Calculations on interstitial N at the (112)[1-10] symmetric tilt grain boundary in θ-CuAl2 (1.21 solute atoms per nm²) with DFT-PBEsol (remark: not checked against measurements; may include another fault beside the boundary; a lower structure may exist) yield a ΔE$_{seg}$, most stable site, referenced to the like site in bulk CuAl$_2$ (negative for binding) of -0.13 eV.